Simulation summary

[r2SCAN meta-GGA] hexagonal Y2Au6Si3 in P-62m, hexagonal: L* (CIELAB colour) = 75, CIELAB a* = 7, yellowness (b*) = 10, chroma (C*ab) = 12